Calculated properties

When rhombohedral SrCa$_{3}$Hf$_{4}$O$_{12}$ (R3) is calculated with r2SCAN, at 0 K, by one route, the spontaneous polarisation is 36.9 μC/cm².